Computed values

Q: What does DFT-PBE give for CuZn2Te3 (Cmc2_1, orthorhombic)?
A: The density of states at the Fermi level is 0.51 per eV per atom.